- Y3CTe2 (space group Immm): r²SCAN+rVV10 density of states at the Fermi energy 0.36 per eV per atom
- SrSnSb2 (space group I4/mcm): r²SCAN+rVV10 density of states at the Fermi energy 0.14 per eV per atom
- Pt7Sn3 (space group C2/m): DFT (r2SCAN) density of states at the Fermi energy 0.24 per eV per atom
- LaSc5Ag4 (space group P4/mmm): DFT (r2SCAN) density of states at the Fermi energy 0.86 per eV per atom
- TiRu5Ga4 (space group P4/mmm): DFT (r2SCAN) density of states at the Fermi energy 0.72 per eV per atom
- Mg12In6Ga (space group R-3): DFT (r2SCAN) density of states at the Fermi energy 0.41 per eV per atom
- Ni4PdAl5 (space group P4/mmm): DFT (r2SCAN) density of states at the Fermi energy 0.38 per eV per atom
- Zr8C3ON3 (space group R-3m): DFT (r2SCAN) density of states at the Fermi energy 0.48 per eV per atom
- NaPu2F6 (space group I4/mmm): r²SCAN+U density of states at the Fermi energy 0.63 per eV per atom
- NaNiUS3 (space group Cmcm): DFT (r2SCAN) density of states at the Fermi energy 0.29 per eV per atom
- BaPt4Zn6 (space group P-6m2): DFT (r2SCAN) density of states at the Fermi energy 0.36 per eV per atom
- MgTi2Pt2CuZn2 (space group P-4m2): DFT (r2SCAN) density of states at the Fermi energy 0.54 per eV per atom
- Co4PdGa5 (space group P4/mmm): DFT (r2SCAN) density of states at the Fermi energy 0.34 per eV per atom
- YMgRhAu (space group F-43m): DFT (r2SCAN) density of states at the Fermi energy 0.58 per eV per atom
- Rh2Au2Zn3 (space group R-3m): DFT (r2SCAN) density of states at the Fermi energy 0.23 per eV per atom
- Ba2CaIn3Sn4 (space group P-4m2): DFT (r2SCAN) density of states at the Fermi energy 0.49 per eV per atom
- Pt15AlSn4 (space group P4/mmm): DFT (r2SCAN) density of states at the Fermi energy 0.31 per eV per atom
- LaFeCoB2 (space group I-4m2): DFT (r2SCAN) density of states at the Fermi energy 0.31 per eV per atom
- Ta2NbZn (space group P21/m): DFT (r2SCAN) density of states at the Fermi energy 0.88 per eV per atom
- LaMg9Ag2 (space group I41/amd): DFT (r2SCAN) density of states at the Fermi energy 0.41 per eV per atom
- TlCr2HfO8 (space group P2/c): r²SCAN+U density of states at the Fermi energy 0.075 per eV per atom
- La2Rh4GeSi3 (space group P-4m2): DFT (r2SCAN) density of states at the Fermi energy 0.55 per eV per atom
- MgAu12Zn6 (space group R-3): DFT (r2SCAN) density of states at the Fermi energy 0.28 per eV per atom
- ZrAgB (space group P-3m1): DFT (r2SCAN) density of states at the Fermi energy 0.38 per eV per atom